crystal  symmetry  system  method  remark  result  observed
UTcC2  Pnma  (001) surface, 16.4 Å film  PBEsol+SOC  doubtful: it includes the strain energy of another functional's geometry  surface energy 3.0 J/m2  -
delafossite YCuO$_2$  R$\bar{3}$m, rhombohedral  -  TASK  -  calculated widest gap near the Fermi level 3.515 eV; calculated gap between filled and empty levels 3.515 eV  YCuO2 (phase not stated): optical gap = 3.5 eV
Ru6GaGe  P-6m2  -  PET-OMAD-S (machine-learned potential)  doubtful: the cell is unstable against strain in DFT  shear modulus (Hill average) 81.92 GPa; Young's modulus (Hill average) 223.6 GPa; Poisson's ratio (Hill average) 0.365; longitudinal speed of sound in a polycrystal 5.783 km/s; transverse speed of sound in a polycrystal 2.666 km/s; elastic Debye temperature 375.7 K  -
MgNbRuAl(1 1 0) slab  F$\bar{4}$3m, cubic  d$_{slab}$ = 4.4 Å  DFT (r2SCAN)  -  mean distance to the nearest neighbour 2.546 Å; distance between the film's outermost nuclei 3.248 Å; shortest distance between two atoms 2.453 Å  -